DFT results

Bi2 O5 S1 (P1, No. 1) by HSE06 => electron effective mass 0.74 m_e
KSbCl4 (C2/m) by PBEsol+D3 (remark: doubtful: it relaxed to a cell whose proportions differ from the given one's by over 8%) => electron effective mass 0.71 m_e
Ba2 Bi1 K1 O5 (Immm, No. 71), (010) plane strained biaxially by -1% by LDA => electron effective mass 0.63 m_e
Ag1 Ba2 O6 Sb1 (I4/m, No. 87), +1.2% strain applied along the [001] axis by r²SCAN => electron effective mass 2.20 m_e
C24H20Si (P-421c), +0.5% biaxial strain in the (110) plane by r2SCAN+D3(BJ)-ATM => electron effective mass 1.86 m_e
As1 Bi1 Cd1 O5 (P-1, No. 2), (001) plane strained biaxially by -3% by PBEsol => electron effective mass 0.89 m_e
Br5 Cs2 Hf1 I1 (I4mm, No. 107), (110) plane strained biaxially by +2% by r²SCAN (remark: doubtful) => electron effective mass 1.65 m_e
half-Heusler TiPtGe (F-43m, No. 216) by r²SCAN => electron effective mass 0.57 m_e
Cd3 Pb1 S4 (Pm, No. 6), +2.25% (001) biaxial strain, out-of-plane dimension fixed by PBEsol => electron effective mass 0.27 m_e
Br4 Hg1 Pb1 Tl2 (C2/m, No. 12) by PBEsol => electron effective mass 0.29 m_e
In1 N6 Sc5 (P2/m, No. 10) by PBEsol => electron effective mass 0.25 m_e
C1 Hg1 N2 (P2_1/c, No. 14), 2 GPa by optB88-vdW (remark: doubtful) => electron effective mass 0.84 m_e